Within rev-vdW-DF2, Mn_Se defect in a free-standing 2H-WSe₂ monolayer (remark: a lower bound, as the guest's own compounds aren't counted; not checked against measurements) is found to have an E_form (neutral, W-rich, α-Mn reservoir) of 2.66 eV and an E_form (neutral, Se-rich, α-Mn reservoir) of 3.41 eV.
the P adatom defect in free-standing monolayer h-BN was studied in rev-vdW-DF2 (remark: not checked against measurements), where its formation energy when neutral (from black P) equals 3.49 eV.
Sc_Mo defect in a free-standing 2H-MoS₂ monolayer was studied in r2SCAN+rVV10 (remark: not checked against measurements), where its formation enthalpy of the neutral defect with respect to hcp Sc and bcc Mo equals 0.33 eV.
Cl_S point defect in suspended monolayer 1T-SnS₂ was studied in rev-vdW-DF2 (remark: depends on the cell's size; a lower bound, as the guest's own compounds aren't counted; not checked against measurements), where its E_f (q = 0, Sn-rich, μ_Cl from Cl₂ gas) equals -1.10 eV and its E_f (q = 0, S-rich, μ_Cl from Cl₂ gas) equals -0.55 eV.
Within r2SCAN+rVV10, CN on S's site in free-standing monolayer 2H-WS2 (remark: not checked against measurements) is found to have a formation energy when neutral (from graphite, N2 gas and α-S) of 3.77 eV.
Within rev-vdW-DF2, Al adatom on free-standing monolayer GaSe (remark: a carrier spreads over the cell; not checked against measurements) is found to have an E^f[D^0] with fcc Al as the Al reservoir of 2.21 eV.
Within rev-vdW-DF2, Sn on In's site beside a vacancy of Se in free-standing monolayer InSe (remark: a lower bound, as the guest's own compounds aren't counted; not checked against measurements) is found to have an E_form (neutral, In-rich, α-Sn reservoir) of 1.58 eV and an E_form (neutral, Se-rich, α-Sn reservoir) of 1.58 eV.
Within r2SCAN+rVV10, a vacancy of Se beside a vacancy of Se in the same plane in free-standing monolayer 1T-SnSe2 (remark: depends on the cell's size; a carrier spreads over the cell; not checked against measurements) is found to have a neutral defect formation energy relative to bulk Se of 2.64 eV, a zero-charge formation energy in Sn-rich growth conditions of 1.52 eV and a zero-charge formation energy in Se-rich growth conditions of 2.64 eV.
a vanadium-for-platinum substitution in an isolated 1T-phase PtSe₂ monolayer was studied in r2SCAN+rVV10 (remark: not checked against measurements), where its formation energy when neutral (from bcc V and fcc Pt) equals -0.69 eV.
Within r2SCAN+rVV10, Cl on Se's site in free-standing monolayer 2H-MoSe2 (remark: a lower bound, as the guest's own compounds aren't counted; not checked against measurements) is found to have an E_f (q = 0, Mo-rich, μ_Cl from Cl₂ gas) of -0.34 eV and an E_f (q = 0, Se-rich, μ_Cl from Cl₂ gas) of 0.68 eV.
Ag on Pd's site beside a vacancy of Se in free-standing monolayer PdSe2 (pentagonal) was studied in rev-vdW-DF2 (remark: not checked against measurements), where its formation energy when neutral (from fcc Ag, fcc Pd and solid Se) equals 2.49 eV.
Within r2SCAN+rVV10, Ti_Te defect in a free-standing 2H-MoTe₂ monolayer (remark: a lower bound, as the guest's own compounds aren't counted; not checked against measurements) is found to have a defect formation energy in the neutral charge state, Mo-rich limit, hcp Ti reference of 1.73 eV and a defect formation energy in the neutral charge state, Te-rich limit, hcp Ti reference of 2.06 eV.
Within rev-vdW-DF2, CH at the S site of a free-standing CdI2-type (1T) HfS₂ monolayer (remark: depends on the cell's size; a carrier spreads over the cell; not checked against measurements) is found to have a formation energy when neutral (from graphite, H2 gas and α-S) of 3.63 eV.
Within r2SCAN+rVV10, free-standing single layer of 1T-ZrSe₂ with one adsorbed selenium atom (remark: depends on the cell's size; not checked against measurements) is found to have a neutral defect formation energy relative to bulk Se of 0.77 eV, a zero-charge formation energy in Zr-rich growth conditions of 3.01 eV and a zero-charge formation energy in Se-rich growth conditions of 0.77 eV.
substitutional N on the P site in freestanding single-layer black phosphorus was studied in hybrid DFT (HSE06) (remark: not checked against measurements), where its formation energy when neutral (from N2 gas and black P) equals 0.85 eV and its formation energy when neutral (with P from the monolayer itself and the rest from the elements) equals 0.86 eV.